Calculated properties

crystal; symmetry; system; functional; result; expt.
In4P2AsSb; P1; Ge substituting for Sb, 1 in 4; PBEsol; "lattice constant a 4.221 Å; lattice constant b 7.451 Å; lattice constant c 7.490 Å; mean distance from the doped site to its 4 nearest neighbours 2.610 Å; change in volume per atom -1.375 %"; -
NbAsO5; P4/nmm; Ge substituting for As, 1 in 4; r2SCAN; "lattice constant a 6.726 Å; lattice constant c 4.036 Å; mean distance from the doped site to its 4 nearest neighbours 1.737 Å; change in volume per atom 0.063 %"; -
rhenium ditelluride; Pa-3; -; PBE; "lattice constant a 6.540 Å; density 10.48 g/cm³; mean distance to the nearest neighbour 2.695 Å; shortest distance between two atoms 2.695 Å"; ReTe2 (orthorhombic, Pbca): density 9.712 g/cm³ (calculated from lattice constants)
Sr4Te3S; Pm-3m; -; r2SCAN; lattice constant a 6.567 Å; -
LaNi2Ge2; I4/mmm; Pt substituting for Ni, 1 in 10; PBEsol; "lattice constant a 4.178 Å; lattice constant c 9.802 Å; mean distance from the doped site to its 4 nearest neighbours 2.502 Å; change in volume per atom 1.307 %"; -
pyrite iridium disulphide; -; -; PBEsol; "lattice constant a 5.672 Å; density 9.329 g/cm³; mean distance to the nearest neighbour 2.341 Å; shortest distance between two atoms 2.341 Å"; IrS2 (Pnma): density 8.43 g/cm³ (300 K)
BST 50/50; P4/mmm; -; PBE; "lattice constant a 5.643 Å; lattice constant c 3.984 Å; density 5.455 g/cm³; mean distance to the nearest neighbour 2.157 Å; mean distance from Sr to its 12 nearest neighbours 2.805 Å"; -
TaSiAs; P4/nmm; silicon-site germanium, under +1% of biaxial strain in the (001) plane, 1 in 8; PBEsol; "lattice constant a 3.516 Å; lattice constant c 7.819 Å; mean distance from the doped site to its 8 nearest neighbours 2.595 Å; change in volume per atom 0.190 %"; -
Si2GeSn; P3m1; -; r2SCAN; "lattice constant a 4.069 Å; lattice constant c 6.740 Å"; -
face-centered cubic cobalt metal; -; -; PBE; "lattice constant a 3.520 Å; density 8.977 g/cm³; mean distance to the nearest neighbour 2.489 Å; mean distance from Co to its 12 nearest neighbours 2.489 Å"; a = 3.545 Å (α (fcc), above 422 °C), density 8.8 g/cm³ (fcc, 298 K)
Hf2Te3S3; -; sheet, under +1% of biaxial strain in its plane; PBEsol; "lattice constant a 3.713 Å; lattice constant b 5.962 Å; height between the outermost atoms 6.391 Å"; -
scandium orthoaluminate; R3; scandium-site manganese (site 2 of 2), 1 in 8; PBEsol; "lattice constant a 5.135 Å; lattice constant c 13.53 Å; mean distance from the doped site to its 6 nearest neighbours 2.051 Å; change in volume per atom -0.482 %"; -
FeCoNi; I4mm; -; PBE; "lattice constant a 2.490 Å; lattice constant c 10.83 Å; density 8.580 g/cm³; mean distance to the nearest neighbour 2.487 Å; shortest distance between two atoms 2.485 Å"; -
delafossite silver indium oxide; -; indium-site lead, 1 in 7; PBEsol; "lattice constant a 3.314 Å; lattice constant c 18.92 Å; mean distance from the doped site to its 6 nearest neighbours 2.273 Å; change in volume per atom 2.471 %"; -
NbTiC2; P4/mmm; -; PBEsol; "lattice constant a 3.100 Å; lattice constant c 4.369 Å; density 6.518 g/cm³; mean distance to the nearest neighbour 2.184 Å; mean distance from C to its 6 nearest neighbours 2.190 Å"; -
W3MoS2Se6; P3m1; sulfur-site iodine (next to 3 Mo), 1 in 6; PBE+D3(BJ); "lattice constant a 3.256 Å; lattice constant c 25.56 Å; mean distance from the doped site to its 3 nearest neighbours 2.774 Å; change in volume per atom 1.954 %"; -